Computed values

HSE06 gives L12 ScIr3 (Pm-3m) (remark: not checked against measurements) a G/A (ballistic) across (001) of 1.04 ×10¹⁵ S/m², a G/A (ballistic) across (110) of 1.02 ×10¹⁵ S/m², a G/A (ballistic) across (111) of 1.03 ×10¹⁵ S/m² and a mean ballistic G/A, averaged over all planes of 1.04 ×10¹⁵ S/m².
a collision-limit estimate on CCSD(T)//PBE0-D3(BJ) predicts that the gas-phase reaction Ta(GeH3)Cl4 → TaCl4 + GeH3 (remark: not checked against measurements) has an upper-limit estimate of log10(k∞ / s⁻¹) at T = 200 °C of -2.2, an upper-limit estimate of log10(k∞ / s⁻¹) at T = 300 °C of 1.3 and an upper-limit estimate of log10(k∞ / s⁻¹) at T = 400 °C of 3.6.
r2SCAN-D4//ωB97X-D3(BJ) gives the gas-phase dissociative ionization e⁻ + AlCl(OH)2 → Al(OH)2 + Cl⁺ + 2 e⁻ (remark: not checked against measurements) a 0 K thermochemical threshold energy of 18.03 eV.
ωB97M-V/SMD//B3LYP-D4 with 12 explicit outer waters gives the reaction of [In(H₂O)₆]³⁺ with C₇H₅O₂⁻ in water to give [In(C₇H₅O₂)(H₂O)₅]²⁺ and H₂O (ligand, in any protonation state: benzoate) (remark: this method missed its lab check; the method's mean absolute error on like measurements is 1.8 log units) a lg K for complex formation at 25 °C of 5.3 and a standard Gibbs free energy change for the reaction at 25 °C of -30.3 kJ mol⁻¹.
PBE0-D3(BJ)//ωB97X-D3(BJ) gives the gas-phase dissociative ionization e⁻ + SiMe2(vinyl) → SiMe2⁺ + C2H3 + 2 e⁻ (remark: not checked against measurements) a 0 K thermochemical threshold energy of 10.82 eV.
RPBE on r2SCAN+rVV10 geometries gives a shorted capacitor of wurtzite Al0.67Sc0.33N (0001) between Rh(110) electrodes (8 cation planes thick, ordered alloy with zigzag chains of the rarer cation, fcc Rh strained to fit the film, abrupt single-domain model) (remark: the same calculation in r2SCAN+rVV10 missed its lab check; the electrode is strained by up to 5.0%; includes any change in the interface's bonding) a switching-induced shift of the electron injection barrier (P away from minus toward the electrode) of 0.86 eV.
PBEsol gives the band of the symmetric Ge-H stretch of GeH3 bonded to Ge (one mode per cell) at the reacting site before the step GeH3* → GeH* + H2(g) (at the two atoms of one dimer (Ge-GeH3 and Ge-H)) on otherwise hydrogen-saturated 2×1 germanium (001) surface (supercell cross-section 2.6 nm²) a harmonic frequency of 2057 cm-1.
ωB97X-D3(BJ) predicts that gaseous SeF5⁻ (singlet, anion of: selenium pentafluoride) has a net Hirshfeld charge on the Se atom of 0.48 e, a lowest net atomic charge on F from Hirshfeld population analysis of -0.32 e and a Hirshfeld charge of the most positive fluorine atom of -0.20 e.
HSE06 predicts that a hydrogen–hydrogen defect pair (Hᵢ–Hᵢ) in polar orthorhombic HfO₂ (Pca2₁) (charge +1, spin 1/2, about C1 symmetry, nucleus: H with 1 O at 1.04 Å and 2 Hf at 2.30 to 2.50 Å, part of the defect and with the most spin) (remark: this charge is never the stable one; the electron may be partly the host's own) has an isotropic ¹H HFCC a_iso of 44.7 MHz, an axial component b of the ¹H hyperfine tensor (with A∥ = a + 2b) of 21.8 MHz, an integrated spin magnetization in the atom's Voronoi volume of 0.274 electrons, a s-orbital spin population in the atom's PAW sphere of 0.013 electrons and a p-projected spin magnetization within the atom's PAW sphere of 0.017 electrons.
r2SCAN+rVV10 predicts that indium-doped wurtzite AlN (16.7% of cation sites) ((0001) thin film under +3% biaxial strain, one quasirandom Al₄₀In₈N₄₈ supercell) has a mean atomic charge of Al from Bader analysis of 2.49 e, a mean atomic charge of In from Bader analysis of 1.56 e and a mean atomic charge of N from Bader analysis of -2.33 e.
ωB97M-V//ωB97X-D3(BJ) predicts that gaseous AgMe (name: methylsilver) has a C 2p component of the MO emptied upon vertical ionization of 58 %, an Ag 5s component of the MO emptied upon vertical ionization of 26 %, an Ag 4d component of the MO emptied upon vertical ionization of 9 % and a root-mean-square radius of the orbital emptied on vertical ionisation of 1.6 Å.
rev-vdW-DF2//r2SCAN+rVV10 gives H-adsorbed Si(111) (θ = 10.4 H/nm², clean starting surface: 2×2 with adatoms and rest atoms) (1.53 nm^2 surface supercell) (remark: a rebuilt layer, which a real surface needn't reach; r2SCAN+rVV10 missed its lab check on level shifts) a ΔV_vac relative to the unmodified surface, referenced to the bulk-like potential in the slab interior of -0.19 eV.
r2SCAN+rVV10 predicts that polar orthorhombic (Pca21) ZrO2 with Ti on 6.25% of the cation sites ((111) film at +2% biaxial strain, one quasi-random Zr30Ti2O64 cell, uniform polarization reversal with oxygen crossing the cation planes, through Pbcm) (remark: not checked against measurements) has a transition-state energy for polarization switching, relative to the initial polar state of 146.8 meV per formula unit, an energy of the switched state relative to the initial state, with the dopant sites unchanged of 5.5 meV per formula unit, a half of the polarisation reversal 2P_s along the c-axis of 74.3 μC/cm2 and an out-of-plane Ps of 42.4 μC/cm2.
r2SCAN-D4//ωB97X-D3(BJ) gives the gas-phase dissociative ionization e⁻ + MnO3Cl → MnO3 + Cl⁺ + 2 e⁻ (remark: not checked against measurements; the double hybrid and the other functionals disagree) a 0 K thermochemical threshold energy of 15.93 eV.
r2SCAN gives Te-doped GaN (P63mc, 2.08% of N sites substituted, 9.2×10²⁰ cm⁻³) (periodically repeated neutral dopants, lattice constants fixed at the undoped r2SCAN values, no SOC) (remark: not checked against measurements) a doping-induced valence band edge shift (aligned at the host cores) of 0.087 eV, a band-unfolding weight of the VBM state of 81 %, a tellurium character of the valence band edge of 11 %, an energy shift of the bottom of the conduction band on doping, with the cores of the host atoms lined up of -0.028 eV, a Bloch character retained by the conduction band edge of 94 % and a Te-projected weight of the conduction-band edge of 0.6 %.
CCSD(T)//ωB97X-D3(BJ) gives dissociative electron attachment to gas-phase CF₃CH₂OH yielding H⁻ and CF₃CHOH (parent molecule: 2,2,2-trifluoroethanol) (remark: not checked against measurements) a 0 K thermochemical threshold energy of 3.39 eV.
BEEF-vdW on rescaled rev-vdW-DF2 geometries gives Mo substituting for one Ni atom at a depth of 3.3 Å in Ni/Si-terminated NiSi(010) (lattice constants ordered b < a < c) (remark: the same calculation in rev-vdW-DF2 missed its lab check on pure metals) a ΔE for host + Mo(s) → host with Mo replacing one Ni + Ni(s, ferromagnetic) of 1.43 eV and a ΔE_seg (this site minus the equivalent site at 5.0 Å depth) of -0.14 eV.
LAK gives tetragonal SnAu₂Sc₂ (P4/mbm) (DFT-r2SCAN optimised crystal structure) a ρ₀λ product along a (constant mean free path approximation) of 43.5 ×10⁻¹⁶ Ω m², a (ρ₀λ)_c, constant mean free path of 8.75 ×10⁻¹⁶ Ω m² and a resistivity scaling figure of merit ρλ (constant-λ approximation, from orientation-averaged σ) of 18.7 ×10⁻¹⁶ Ω m².
r2SCAN predicts that Si replacing Al at the Σ7 (321) symmetric tilt boundary about [-111] in CsCl-type RuAl (substitutional at an Al site 1.3 Å from the GB plane, one solute per 1.00 nm²) (remark: not checked against measurements) has an E_seg relative to a substitutional site in bulk RuAl (negative if bound) of 0.11 eV.
scalar-relativistic r2SCAN gives an isolated pair of neutral Ni and Ge atoms (lowest electronic state found, spin-unrestricted) a ⟨S**2⟩ at r = 0.25 Å of 2.00, a ⟨S**2⟩ at r = 0.3 Å of 2.00, a ⟨S**2⟩ at r = 0.35 Å of 2.01, a ⟨S**2⟩ at r = 0.4 Å of 2.00, a ⟨S**2⟩ at r = 0.45 Å of 0.00 and a ⟨S**2⟩ at r = 0.5 Å of 2.01.
r2SCAN with semicore states predicts that a Zn atom (bonded to 4 O at 1.92 to 2.02 Å) in a-InGaZnO₄ (cooling rate 3 K/ps) (pristine structure from quench run 3) (remark: such values missed their lab check; a learned potential made the glass) has a ⁶⁷Zn quadrupole coupling constant (C_Q) of 27.6 MHz.
rev-vdW-DF2 predicts that BH₂Cl on Rh(111) (remark: this method missed its lab check; some starts fell apart, so it may be short-lived) has an E_ads (negative if bound) of -2.28 eV and an E_f [BH₃(g)/HCl(g)/H₂(g) reference] of -3.23 eV.
scalar-relativistic MP2 predicts that an isolated system of one neutral zinc atom and one neutral osmium atom (lowest potential curve found, separated-atom asymptote set to zero) (remark: not checked against measurements) has a pair interaction energy at an interatomic distance of 0.9 Å of 269.1 eV.
PBE0-D3(BJ) gives the gas-phase reaction CuCp(C2H4) → CuCp + C2H4 (remark: this method missed its lab check) a ΔH_diss(298 K) of the bond of 180.0 kJ mol⁻¹ and a ΔS(298 K, 1 bar) for the reaction of 134 J/(mol K).
RPBE on r2SCAN geometries gives Sn on N's site in Ti2N (P42/mnm) (rich limits set by the pure elements or spontaneous vacancies, ignoring other compounds) (remark: not checked against measurements) a heat of solution of bulk tin at the Ti-rich limit of 5.15 eV and a heat of solution of bulk tin at the N-rich limit of 8.70 eV.
RPBE//rev-vdW-DF2 predicts that the reaction BH2Br* → BHBr* + H* on Mo(110) (remark: not checked against measurements) has a reaction energy with each species adsorbed separately of -0.04 eV.
r2SCAN predicts that a Zn atom (bonded to 4 O; 2.74 Å from the defect) at interstitial H (charge -1; as H on metal; nearest metals In at 1.8 Å, Zn at 2.3 Å, Zn at 2.7 Å, Zn at 2.9 Å and Zn at 3.0 Å) in amorphous InZnO_x (In/Zn = 1/1) (remark: such values missed their lab check; a learned potential made the glass; usually not the lowest form at this charge; includes a lasting rearrangement of the glass) has a ⁶⁷Zn quadrupole coupling constant (C_Q) of 13.8 MHz and an EFG asymmetry parameter η of 0.75.
ωB97M-V//ωB97X-D3(BJ) gives gaseous Ir(C5Me5) (name: (pentamethylcyclopentadienyl)iridium) (remark: not checked against measurements) a vertical electron detachment energy of the anion of 0.94 eV.
LAK on r2SCAN geometries predicts that a Ga atom (neighbours O at 1.86, 1.86, 1.86 and 2.02 Å; nearest metal Zn at 2.75 Å; 1.96 Å from the defect) at an O vacancy (charge +1; the missing O was bonded to 3 Ga and 1 Zn; nearest metals Ga at 1.7 Å, Ga at 2.0 Å, Ga at 2.4 Å, Zn at 2.6 Å and Ga at 3.6 Å) in a-InGaZnO (In:Ga:Zn = 1:4:1) (remark: a learned potential made the glass; this form is never the stable one in HSE06) has a s-orbital spin population in the atom's PAW sphere of 0.014 electrons, a p-projected spin density integrated over the atomic PAW sphere of 0.021 electrons and a net spin of d character in the atom's projector augmented-wave sphere of 0.011 electrons.
r2SCAN predicts that orthorhombic Ni₃Y₂Si₅ (Ibam) (r2SCAN-optimized geometry with lattice parameters c < a < b) has a G/A (ballistic) across (001) of 0.354 ×10¹⁵ S/m², a G/A (ballistic) across (100) of 0.244 ×10¹⁵ S/m², a G/A (ballistic) across (010) of 0.319 ×10¹⁵ S/m², a G/A (ballistic) across (110) of 0.281 ×10¹⁵ S/m², a G/A (ballistic) across (101) of 0.327 ×10¹⁵ S/m² and a G/A (ballistic) across (011) of 0.354 ×10¹⁵ S/m².
r2SCAN gives an interstitial ruthenium atom (Ruᵢ) in CuAu-ordered AlGaAs₂ (alloy with ordered site occupancies) a ruthenium Bader net charge at a total defect charge of +2 of -0.12 e, a ruthenium Bader net charge at a total defect charge of +1 of -0.23 e, a ruthenium Bader net charge at a total defect charge of 0 of -0.36 e and a ruthenium Bader net charge at a total defect charge of -2 of -1.08 e.
ωB97M-V//ωB97X-D3(BJ) predicts that the insertion reaction Pt(CH₃)₂(CO)₂ + SiH₂ → Pt(SiH₂CH₃)(CH₃)(CO)₂ in the gas phase (remark: this method missed its lab check on transition metals' reaction enthalpies) has an enthalpy of reaction at 298 K of -308.8 kJ mol⁻¹, a Gibbs free energy of reaction at 100 °C and 1 bar of -249.8 kJ mol⁻¹, a Gibbs free energy of reaction at 200 °C and 1 bar of -233.6 kJ mol⁻¹, a Gibbs free energy of reaction at 300 °C and 1 bar of -217.5 kJ mol⁻¹ and a Gibbs free energy of reaction at 400 °C and 1 bar of -201.5 kJ mol⁻¹.